Relaxed structures from a DFT study of these cases:
- a (111) superlattice of rock-salt MgO and BeO; 4 and 2 cation planes in turn, stress-free
- wurtzite BeO; stress-free

They can include metastable forms, forms that only their symmetry keeps from distorting, and reference structures, such as a clean host or a free molecule. Many lattices were held, and may come from another functional. Learned potentials proposed many of the starting structures, and made any amorphous part.

A crystal, started in the rock salt structure (BeMg2O3), relaxed in PBEsol with the lattice free:
{"group": "P2_1/m", "cell": {"a": 5.22, "b": 2.881, "c": 14.247, "beta": 96.98}, "sites": [["Be", "2e", 0.1072, 0.25, 0.9528], ["Be", "2e", 0.3053, 0.75, 0.1087], ["Mg", "2e", 0.0565, 0.75, 0.4144], ["Mg", "2e", 0.1659, 0.25, 0.245], ["Mg", "2e", 0.3195, 0.25, 0.7637], ["Mg", "2e", 0.4434, 0.75, 0.587], ["O", "2e", 0.0012, 0.75, 0.1573], ["O", "2e", 0.1386, 0.75, 0.6742], ["O", "2e", 0.2006, 0.75, 0.0006], ["O", "2e", 0.2485, 0.25, 0.5006], ["O", "2e", 0.3632, 0.75, 0.329], ["O", "2e", 0.4466, 0.25, 0.1558]]}

A crystal, started in the rock salt structure (BeMg2O3), relaxed in r2SCAN+rVV10 with the lattice free:
{"group": "P2_1/m", "cell": {"a": 5.187, "b": 2.867, "c": 14.176, "beta": 96.95}, "sites": [["Be", "2e", 0.1118, 0.25, 0.9519], ["Be", "2e", 0.3087, 0.75, 0.1077], ["Mg", "2e", 0.0565, 0.75, 0.4144], ["Mg", "2e", 0.1651, 0.25, 0.2448], ["Mg", "2e", 0.3201, 0.25, 0.763], ["Mg", "2e", 0.4436, 0.75, 0.5869], ["O", "2e", 0.0011, 0.25, 0.8424], ["O", "2e", 0.1386, 0.75, 0.6738], ["O", "2e", 0.2034, 0.75, 0.0001], ["O", "2e", 0.2487, 0.25, 0.5005], ["O", "2e", 0.3631, 0.75, 0.3289], ["O", "2e", 0.4475, 0.25, 0.156]]}

A crystal, started in the rock salt structure (BeMg2O3), relaxed in LDA with the lattice free:
{"group": "P2_1/m", "cell": {"a": 5.151, "b": 2.851, "c": 14.087, "beta": 96.77}, "sites": [["Be", "2e", 0.1084, 0.25, 0.9525], ["Be", "2e", 0.3075, 0.75, 0.1085], ["Mg", "2e", 0.0567, 0.75, 0.4144], ["Mg", "2e", 0.1665, 0.25, 0.2452], ["Mg", "2e", 0.3191, 0.25, 0.7635], ["Mg", "2e", 0.4431, 0.75, 0.5869], ["O", "2e", 0.0018, 0.75, 0.1576], ["O", "2e", 0.1382, 0.75, 0.6739], ["O", "2e", 0.2016, 0.75, 0.0003], ["O", "2e", 0.2487, 0.25, 0.5004], ["O", "2e", 0.3641, 0.75, 0.3288], ["O", "2e", 0.4483, 0.25, 0.1557]]}

A crystal, started in the rock salt structure (BeMg2O3), relaxed in PBEsol with the lattice free:
{"group": "P-1", "cell": {"a": 2.881, "b": 5.219, "c": 14.24, "alpha": 86.44, "beta": 84.19, "gamma": 90.0}, "sites": [["Be", "2i", 0.1956, 0.2512, 0.6087], ["Be", "2i", 0.2264, 0.8692, 0.5472], ["Mg", "2i", 0.0426, 0.849, 0.9147], ["Mg", "2i", 0.1318, 0.5622, 0.7363], ["Mg", "2i", 0.3725, 0.9566, 0.255], ["Mg", "2i", 0.4563, 0.6496, 0.0874], ["O", "1c", 0, 0.5, 0], ["O", "1d", 0.5, 0, 0], ["O", "2i", 0.0856, 0.1991, 0.8287], ["O", "2i", 0.1713, 0.9223, 0.6574], ["O", "2i", 0.2497, 0.2003, 0.5005], ["O", "2i", 0.3279, 0.6312, 0.3443], ["O", "2i", 0.413, 0.3016, 0.174]]}
